Calculated properties

Calculations on a C atom (bonded to 2 H, O and C; one of 3 alike) of intact adsorbed (3-aminopropyl)triethoxysilane on bare Mo(110) surface (coverage 0.65 per nm²) with r2SCAN on r2SCAN+rVV10 geometries yield a ground-state Bader charge of C of 0.39 e, a QTAIM charge of C in the presence of the core hole, including the hole's charge of -0.66 e, a ΔN_Bader of the adsorbate (core-hole state minus ground state, overestimates charge transfer) of 0.62 and a range of initial-state C 1s core-level shifts among like atoms (max − min) of 0.15 eV. With r2SCAN on r2SCAN+rVV10 geometries, we obtain for a C atom (bonded to F and 2 C, and to N of the surface) of intact adsorbed hexafluorobutadiene on β-Si3N4 (0001) surface without adsorbates (coverage 0.67 per nm²) (remark: the surface is metastable, as it has a lower form; at best metastable, as a reacted form is lower) a ground-state Bader charge of C of 1.08 e, a QTAIM charge of C in the presence of the core hole, including the hole's charge of 0.01 e and a ΔN_Bader of the adsorbate (core-hole state minus ground state, overestimates charge transfer) of 0.77. With r2SCAN on r2SCAN+rVV10 geometries, we obtain for a C atom (in C11H19O2; bonded to 3 H and C; one of 6 alike) of reacted 2,2,6,6-tetramethyl-3,5-heptanedione (enol) (split into C11H19O2 (on Hf) and H (on O)) on hydroxylated monoclinic HfO2 (-111) facet with 2.3 terminal OH and 2.3 μ-OH groups per nm² (coverage 0.57 per nm²) (remark: other products may be lower) a ground-state Bader charge of C of -0.06 e, a QTAIM charge of C in the presence of the core hole, including the hole's charge of -1.11 e, a ΔN_Bader of the adsorbate (core-hole state minus ground state, overestimates charge transfer) of 0.10 and a range of initial-state C 1s core-level shifts among like atoms (max − min) of 0.24 eV. Calculations on a C atom (bonded to O and 2 C) of intact adsorbed acetylacetone (enol) on hydroxylated wurtzite ZnO(0001), with 5.6 bridging OH per nm² (coverage 0.92 per nm²) with r2SCAN on r2SCAN+rVV10 geometries (remark: the slab has an unscreened polarization field; at best metastable, as a reacted form is lower; a bond of the surface opens; less sure, as electrons probably drifted into a level that the hole pulls down) yield a QTAIM charge of C in the presence of the core hole, including the hole's charge of -0.40 e and a ΔN_Bader of the adsorbate (core-hole state minus ground state, overestimates charge transfer) of 0.37. Calculations on a C atom (in a molecule with no bond to the surface; bonded to 3 H and C; one of 3 alike) of intact adsorbed NEt3 on bare Cu(111) surface (coverage 1.14 per nm²) with r2SCAN on r2SCAN+rVV10 geometries yield a ground-state Bader charge of C of 0.05 e. Calculations on a C atom (bonded to O and W, and to O of the surface) of intact adsorbed W(CO)6 on pristine monoclinic ZrO2(-111) (coverage 0.75 per nm²) with r2SCAN on r2SCAN+rVV10 geometries yield a ground-state Bader charge of C of 1.22 e. With r2SCAN on r2SCAN+rVV10 geometries, we obtain for a C atom (bonded to H and 2 N; C-N 1.32 to 1.33 Å) of intact adsorbed 1,2,4-triazole on amorphous SiO2 with 4.1 F per nm² (coverage 0.69 per nm²) (remark: one small patch, and a learned potential made the glass; the surface is metastable, as it has a lower form) a ground-state Bader charge of C of 1.12 e, a QTAIM charge of C in the presence of the core hole, including the hole's charge of -0.14 e and a ΔN_Bader of the adsorbate (core-hole state minus ground state, overestimates charge transfer) of 0.11. Calculations on a C atom (bonded to 2 H, C and S) of intact adsorbed EtSH on bare h-La2O3(0001) (coverage 0.83 per nm²) with r2SCAN on r2SCAN+rVV10 geometries (remark: at best metastable, as a reacted form is lower; a little less sure, as it converged slowly) yield a QTAIM charge of C in the presence of the core hole, including the hole's charge of -1.05 e and a ΔN_Bader of the adsorbate (core-hole state minus ground state, overestimates charge transfer) of 0.12.